First-principles data

DFT-PBE predicts that IrPt$_{2}$NiSi$_{4}$ in #6 ((100) plane strained biaxially by +1.5%, remaining dimensions unchanged) has a mean nearest-neighbour distance of 2.414 Å, a shortest Si–neighbor distance in the first coordination shell of 2.382 Å and a distance from Si to its farthest first-shell neighbor of 2.831 Å.

RPBE gives FeCo2Ni in P4/mmm (+1% uniaxial strain along [100]) a DOS near E$_{F}$ (about ±0.2 eV) of 0.861 states/eV per atom, an electron spin polarization in an energy window around E$_{F}$ of -58.29 % and a maximum atom-resolved spin moment of 2.539 μ_B.

MS2 gives hexagonal WN in #187 a DOS near E$_{F}$ (about ±0.2 eV) of 0.523 states/eV per atom and a Fermi-surface average of v$_{F}$ of 6.981 10⁵ m/s.

PBE+D3(BJ) gives HfTiSSe$_{3}$ in #156 a volume per atom of 21.7 Å³ per atom.

DFT-PBEsol gives CdNaO$_{2}$ in #123 (remark: without LO-TO splitting) a maximum zone-center phonon frequency (no LO-TO splitting) of 449 cm^-1.

DFT-HSE06 gives Ba$_{2}$HfPbO$_{6}$ in #123 (-1.2% axial strain in the [001] direction) a calculated lowest direct band-gap energy E$_{dir}$ of 2.213 eV.

WC gives a 2D form of SnSe$_{2}$ (in-plane uniaxial ε = +1.2%, ⊥ shortest lattice translation) a strain energy per atom of 0.997 meV/atom and a uniaxial membrane stress (negative in compression) of 0.712 N/m.

DFT-PBE predicts that Mn$_{3}$Fe$_{9}$Co$_{4}$ in #47 (-0.75% axial strain in the [001] direction) has a distance from Co to its farthest first-shell neighbor of 2.459 Å and an average transverse strain of 0.275 %.

SevenNet-l3i5 (machine-learned potential) predicts that ZrTaNb$_{2}$N$_{4}$ in #156 has a volume per atom of 11.2 Å³ per atom.

revPBE+D3(BJ) predicts that ordered Ge$_{0.5}$Si$_{0.5}$O$_{2}$ in #65 (-0.8% axial strain in the [100] direction) has a harmonic mean of the directional hole effective masses of 1.300 m_e, a strain energy per atom of 0.899 meV/atom and a σ (uniaxial, tension positive) of -4.024 GPa.

DFT-PBEsol gives RbAu in #221 ((001) plane strained biaxially by -4.5%, remaining dimensions unchanged) a mean nearest-neighbour distance of 3.382 Å, a shortest Rb–neighbor distance in the first coordination shell of 3.382 Å and a distance from Rb to its farthest first-shell neighbor of 3.382 Å.

DFT-PBEsol predicts that TaNbN in P4/nmm has an E$_{form}$ of -0.84 eV per atom.

HSE06@PBE predicts that a 2D form of Sn$_{2}$Ge$_{2}$Se$_{5}$S$_{3}$ (strained -1.2% along both in-plane axes) (remark: doubtful: the step to a band edge, which was taken from another method's bands, may not hold here) has a calculated energy band gap of 0.92 eV.

rev-vdW-DF2 predicts that ZrPdTe4 in P2/m has a DOS near E$_{F}$ (about ±0.2 eV) of 0.552 states/eV per atom.

DFT-PBEsol predicts that LiPdGa$_{2}$ in #225 has a DOS near E$_{F}$ (about ±0.2 eV) of 0.229 states/eV per atom and a Fermi-surface average of v$_{F}$ of 10.56 10⁵ m/s.

revPBE predicts that Ga6P5As in P-4m2 (+0.5% uniaxial strain along [100]) has a calculated lowest direct band-gap energy E$_{dir}$ of 1.597 eV.